Computed values

We ran DFT-r2SCAN on F on N's site in a stack of amorphous HfO2 between TiN(001) electrodes with 5.2 more O per nm² (in the electrode's outer plane at interface 1, at a site bonded to 1 Hf + 5 Ti, 8.6×10¹³ per cm²) (remark: one site in one model; includes another atom's leaving its site; includes a wider rearrangement of the stack; not checked against measurements) and found that its E^f at EF of the metal electrode, vs. F2 and N2 molecules is -3.18 eV.